- InAlP2:Be (P-4m2, [Be] = 6.8×10²⁰ cm⁻³, 6.25% of Al sites), ordered alloy, periodic array of neutral dopants, at the undoped r2SCAN lattice, no spin-orbit coupling: HSE06 on r2SCAN geometries (remark: not checked against measurements) EC at 0.21 of ΓZ minus E_CBM (undoped host) 0.135 eV, change in the conduction valley energy at 0.21 of the Γ→Z path relative to the band edge due to doping -0.013 eV, conduction valley energy at R relative to the CB edge, undoped host 0.323 eV, change on doping of the conduction-band valley energy at R relative to EC -0.034 eV